Simulation summary

Formula & Symmetry & System & Functional & Remark & Result \\
\hline
magnesite (MgCO3) & R-3c & under uniaxial strain of -1.5% in the [1-100] direction & DFT (PBEsol) & - & energy relative to the unstrained cell 1.515 meV/atom; uniaxial stress, positive in tension -3.224 GPa \\
Al2 As2 Ga1 Sb1 & Imm2 & (010) biaxial strain, ε∥ = +3.6%, ε⊥ = 0 & PET-OMAD-S (machine-learned potential) & - & energy relative to the unstrained cell 26.92 meV/atom; mean in-plane stress, positive in tension 4.514 GPa \\
tetra-auricupride (AuCu) & - & under uniaxial strain of +2% in the [100] direction & r2SCAN+SOC & doubtful & energy relative to the unstrained cell 1.734 meV/atom \\
Al1 Ga3 N4 & I-42m & +1.2% (001) biaxial strain & GFN1-xTB (tight binding) & - & energy relative to the unstrained cell 1.679 meV/atom; mean in-plane stress, positive in tension 1.740 GPa \\
In1 S1 & Pnnm & -0.5% (001) biaxial strain & MACE-MPA-0 (machine-learned potential) & - & energy relative to the unstrained cell 0.367 meV/atom; mean in-plane stress, positive in tension -0.465 GPa \\
Hf1 Nb5 & C2/m & under uniaxial strain of -1.5% in the [100] direction & PET-OMat-S (machine-learned potential) & - & energy relative to the unstrained cell 1.191 meV/atom; uniaxial stress, positive in tension -1.377 GPa \\
chalcopyrite AgAlS2 & - & +1.2% (001) biaxial strain & DFT (PBEsol) & - & energy relative to the unstrained cell 1.165 meV/atom; mean in-plane stress, positive in tension 0.766 GPa \\
ScAlCO & P63mc & -0.8% uniaxial strain along [1-100] & DFT (PBEsol) & - & energy relative to the unstrained cell 0.772 meV/atom; uniaxial stress, positive in tension -2.533 GPa \\
HfZr2TiO8 & I-42m & +2% biaxial strain in the (001) plane, other dimensions held & SevenNet-l3i5 (machine-learned potential) & - & energy relative to the unstrained cell 14.41 meV/atom; mean in-plane stress, positive in tension 9.875 GPa \\
wolframite-type NiMoO4 & P2/c & -2% biaxial strain in the (010) plane & MACE-MPA-0 (machine-learned potential) & not the ground state & energy relative to the unstrained cell 7.331 meV/atom; mean in-plane stress, positive in tension -5.362 GPa \\
Be3HgTe4 & P-43m & +3% biaxial strain in the (110) plane & GFN1-xTB (tight binding) & - & energy relative to the unstrained cell 20.71 meV/atom; mean in-plane stress, positive in tension 4.492 GPa \\
α-PtO2 & P63mc & -1% (0001) biaxial strain & r2SCAN+D3(BJ) & - & energy relative to the unstrained cell 3.518 meV/atom; mean in-plane stress, positive in tension -4.600 GPa \\
Cd3Zn3S2Se4 & P3m1 & +1.6% uniaxial strain along [1-100] & PET-OMat-S (machine-learned potential) & - & energy relative to the unstrained cell 1.105 meV/atom; uniaxial stress, positive in tension 0.860 GPa \\
Ag8 Al1 & I4/mmm & -3% (110) biaxial strain & r2SCAN+SOC & doubtful & energy relative to the unstrained cell 10.54 meV/atom \\
Al4 As1 N1 P2 & Pmm2 & under uniaxial strain of -1% in the [001] direction & GFN1-xTB (tight binding) & - & energy relative to the unstrained cell 0.346 meV/atom; uniaxial stress, positive in tension -0.594 GPa \\
fluorite-type PtSn2 & - & +1% (111) biaxial strain & PET-OMAD-S (machine-learned potential) & - & energy relative to the unstrained cell 0.459 meV/atom; mean in-plane stress, positive in tension 0.431 GPa \\
Mg2 N2 Sr1 & P-3m1 & under uniaxial strain of -0.75% in the [1-100] direction & DFT (PBEsol) & - & energy relative to the unstrained cell 0.478 meV/atom; uniaxial stress, positive in tension -1.266 GPa \\
cubic Laves phase TiCo2 & - & +1% (110) biaxial strain & MEAM (force field) & - & energy relative to the unstrained cell 2.471 meV/atom; mean in-plane stress, positive in tension 3.221 GPa \\
titanite-type CaGe2O5 & C2/c & under uniaxial strain of -1% in the [010] direction & DFT-LDA & - & energy relative to the unstrained cell 0.939 meV/atom; uniaxial stress, positive in tension -2.721 GPa \\
As2 Ca1 O8 Pt1 & C2/m & (001) biaxial strain, ε∥ = +2%, ε⊥ = 0 & DFT (PBEsol) & - & energy relative to the unstrained cell 5.681 meV/atom; mean in-plane stress, positive in tension 3.413 GPa \\
Br1 Cl2 K1 & R-3m & shear strain of +3% between the [1-100] and [0001] directions & PET-MAD-S 1.6 (machine-learned potential) & - & energy relative to the unstrained cell 0.128 meV/atom; shear stress -0.001 GPa \\
Ba2 F1 N1 & R-3m & (0001) biaxial strain, ε∥ = +2.4%, ε⊥ = 0 & PET-MAD-S 1.6 (machine-learned potential) & - & energy relative to the unstrained cell 9.313 meV/atom; mean in-plane stress, positive in tension 2.585 GPa \\
Cd1 Hg4 Se1 Te4 & R3m & +1.5% (11-20) biaxial strain & HSE12s & - & energy relative to the unstrained cell 3.359 meV/atom; mean in-plane stress, positive in tension 1.074 GPa \\
Li2 Na1 S4 Ta1 & P-42m & (001) biaxial strain, ε∥ = +4.5%, ε⊥ = 0 & DFT (PBEsol) & - & energy relative to the unstrained cell 10.64 meV/atom; mean in-plane stress, positive in tension 1.103 GPa \\
CsAgPo & P4/nmm & +3% biaxial strain in the (001) plane & PBEsol+D3(BJ)-ATM+SOC & - & energy relative to the unstrained cell 5.692 meV/atom; mean in-plane stress, positive in tension 0.871 GPa \\
As1 Bi1 Ca1 O6 & P312 & +0.5% (11-20) biaxial strain & MACE-MPA-0+D3(BJ) (machine-learned potential) & - & energy relative to the unstrained cell 0.342 meV/atom; mean in-plane stress, positive in tension 0.820 GPa \\
Mn2CoAl & F-43m & +1.5% biaxial strain in the (110) plane & r2SCAN+rVV10 & - & energy relative to the unstrained cell 5.345 meV/atom; mean in-plane stress, positive in tension 4.348 GPa \\
zinc blende SiGe & F-43m & (111) biaxial strain, ε∥ = +1.5%, ε⊥ = 0 & DFT-LDA & - & energy relative to the unstrained cell 5.979 meV/atom; mean in-plane stress, positive in tension 2.909 GPa \\
Ge3 Si1 & P-4m2 & under uniaxial strain of -1.5% in the [001] direction & r2SCAN meta-GGA & - & energy relative to the unstrained cell 1.716 meV/atom; uniaxial stress, positive in tension -1.577 GPa \\
As1 B3 N2 & I-4m2 & under uniaxial strain of +0.75% in the [110] direction & SCAN & - & energy relative to the unstrained cell 0.618 meV/atom; uniaxial stress, positive in tension 3.508 GPa \\
NaGaAs & C2/m & -3% biaxial strain in the (001) plane, other dimensions held & r2SCAN meta-GGA & - & energy relative to the unstrained cell 14.15 meV/atom; mean in-plane stress, positive in tension -3.510 GPa \\
Cu2 Ga1 In1 S4 & I-4 & under uniaxial strain of +0.75% in the [110] direction & DFT-LDA & - & energy relative to the unstrained cell 0.308 meV/atom; uniaxial stress, positive in tension 0.692 GPa \\